We ran DFT-HSE06 on the Ga–vacancy pair in Ge (at the measured lattice, charge -2, spin 1/2, about Cs symmetry, nucleus: Ge with 3 Ge at 2.49 to 2.52 Å, with the most spin, mean of 2 alike) (remark: probably depends on the cell's size; sensitive to the k-mesh; the isotropic part lacks core polarization) and found that its ⁷³Ge hyperfine principal value A1 (ordered by increasing magnitude) is -155 MHz, its germanium-73 hyperfine tensor eigenvalue with the middle absolute value is -156 MHz and its ⁷³Ge A-tensor eigenvalue of largest magnitude is -177 MHz.
We ran RPBE//r²SCAN+rVV10 on the removal of one surface atom as SiCl3(g) on Cl-adsorbed Si(111) (θ = 15.6 Cl/nm², clean starting surface: 2×2 with adatoms and rest atoms) (1.53 nm² slab cell) (remark: not checked against measurements; a rebuilt layer, which a real surface needn't reach; an upper bound) and found that its lowest-energy removal cost among the sites examined, any ligands taken off the surface is 0.93 eV.